## PbSn3O4, nanosheet
HSE06@PBE results
calculated band gap: 3.35 eV

## MoSb [Pm-3m]
vdW-DF-cx results
density of states at the Fermi level: 0.877 states/eV per atom
mean Fermi velocity: 4.888 10⁵ m/s
shear modulus (Hill average): 94.65 GPa
Young's modulus (Hill average): 240.8 GPa
elastic constant C11: 306.7 GPa
elastic constant C12: 110.5 GPa

## silver (Ag)
LDA results
density of states within about 0.2 eV of the Fermi level: 0.256 states/eV per atom
mean Fermi velocity: 14.47 10⁵ m/s

## CdZnS2 [Pm], +1.5% biaxial strain in the (001) plane, other dimensions held
HSE06@PBE results
calculated band gap: 2.34 eV

## Ag3In [P-6m2]
PBEsol results
elastic constant C13: 72.22 GPa
elastic constant C33: 163.5 GPa
elastic constant C44: 32.20 GPa
Poisson's ratio (Hill average): 0.368
longitudinal speed of sound in a polycrystal: 3.664 km/s
transverse speed of sound in a polycrystal: 1.673 km/s

## Ti3VO8 [Cmmm], biaxially strained by +1.2% in the (100) plane
PBEsol results
remark: doubtful: the average over energy may be far from the value at the Fermi level itself, and can even change the other way
density of states within about 0.4 eV of the Fermi level: 0.290 states/eV per atom
spin polarisation near the Fermi level: 84.87 %

## Mo2SSeTe2 [P3m1], +1% biaxial strain in the (0001) plane
rev-vdW-DF2 results
volume: 22.5 Å³ per atom

## BaPt3O6 [Cmmm]
MACE-MPA-0 (machine-learned potential) results
shear modulus (Hill average): 50.18 GPa
Young's modulus (Hill average): 135.6 GPa